First-principles data

## Mn2Nb3Ta (Fmm2)
PBEsol results
bulk modulus: 198 GPa

## Ga4Mo2Ti3Hf3 (C2/m)
PBEsol results
bulk modulus: 146 GPa

## Zn2BeSTeSe (C2)
PET-MAD-S 1.6 (machine-learned potential) results
bulk modulus: 64 GPa

## ZrSc2CaO6 (R3)
MACE-MPA-0+D3(BJ) (machine-learned potential) results
bulk modulus: 149 GPa

## CdHg3SSe3 (Pm)
PBEsol results
bulk modulus: 53 GPa

## In7As3Sb4 (R3m)
PET-MAD-S 1.6+D3(BJ) (machine-learned potential) results
bulk modulus: 49 GPa

## Fe4SrBaP2As2 (Amm2)
PET-OMat-S (machine-learned potential) results
bulk modulus: 75 GPa

## SnAuV4C2 (P-6m2)
PET-OMAD-S (machine-learned potential) results
bulk modulus: 176 GPa

## W3NiTiHf (R3m)
HSE06 results
bulk modulus: 219 GPa

## PtCuF6 (R-3)
PBEsol results
bulk modulus: 38 GPa

## Ta2CB (P-6m2)
MACE-MPA-0 (machine-learned potential) results
bulk modulus: 214 GPa

## BeSrSbH (P3m1)
PBEsol results
bulk modulus: 53 GPa

## Be4SO3 (Amm2)
PBEsol results
bulk modulus: 152 GPa

## Al6OsFe2Ti2Hf (Cm)
MACE-MPA-0 (machine-learned potential) results
bulk modulus: 164 GPa

## PtRhTa (P63/mmc)
HSE12s results
bulk modulus: 283 GPa

## Bi3AuCu (P21/m)
PET-OMat-S (machine-learned potential) results
bulk modulus: 52 GPa